DFT results

Crystal & Space group & System & Functional & Remark & Formation energy [eV per atom] \\
\hline
YHBrI & P63mc & sheet, 1 layer & r2SCAN+D3(BJ) & - & -1.70 \\
Pt₂AgCu₄ & R3m & - & r²SCAN & - & -0.05 \\
SbAsSSe₂ & Cm & - & rev-vdW-DF2 & - & -0.24 \\
Rb₂ThAg₂Se₄ & C2/m & - & r²SCAN & - & -1.32 \\
InPS2Se2 & C2 & - & r2SCAN-L & doubtful: it includes the strain energy of another functional's geometry & -0.40 \\
bismuth orthoborate & P2₁/c & - & LDA & doubtful: it includes the strain energy of another functional's geometry & -2.17 \\
Hf3PtSe8 & C2/m & sheet, 1 layer & PET-OMAD-S+D3(BJ) (machine-learned potential) & - & -0.86 \\
Ca₂Zn₃Ge & Pmc2₁ & - & vdW-DF2 & doubtful: it includes the strain energy of another functional's geometry & -0.43 \\
ordered K₂Na₀.₅Li₀.₅P & C2/m & - & PET-OMat-S+D3(BJ) (machine-learned potential) & - & -0.35 \\
Sc₃ZnN & Imma & - & r²SCAN & - & -1.13 \\
ordered Hf₀.₅Zr₀.₅Cl₂Br₂ & P2 & - & rev-vdW-DF2 & - & -1.84 \\
ordered CdPb₂Sn₃Te₅Se₀.₅S₀.₅ & P1 & - & SG4 & doubtful: it includes the strain energy of another functional's geometry & -0.32 \\
W₄Mo₄Cr & Fmmm & - & GGA-PBEsol & - & 0.03 \\
PtIn₅ & P2₁/m & - & HSE06 & doubtful: it includes the strain energy of another functional's geometry & -0.26 \\
Ti₂Ir & I4/mmm & - & r²SCAN & - & -0.80 \\
TaCo₈ & I4/mmm & - & PET-OMat-S (machine-learned potential) & - & -0.02 \\
HfZr7N8O4 & Imm2 & - & GGA-PBEsol & doubtful: it relaxed to a cell whose proportions differ from the given one's by over 8% & -2.19 \\
ZnGa₂SiAs₄ & I4̄2m & - & GGA-PBEsol & - & -0.24 \\
Fe5As4 & Imm2 & - & HSE06 & doubtful: it includes the strain energy of another functional's geometry & -0.06 \\
IrCu & C2/m & - & MS-B86bl & doubtful: it includes the strain energy of another functional's geometry & 0.18 \\
Au₂AgZn & R3̄m & - & HSE06 & doubtful: it includes the strain energy of another functional's geometry & -0.10 \\
Mg₃YZn₃ & P6₃/m & - & LDA & doubtful: it includes the strain energy of another functional's geometry & -0.16 \\
Nb₂S & C2/m & - & r²SCAN & - & -0.80 \\
BaZn₂InSn & P4/nmm & - & PET-OMAD-S (machine-learned potential) & - & -0.40 \\